- D88 Zr5Si3: DFT (r2SCAN) net magnetization 0.00 μ_B/atom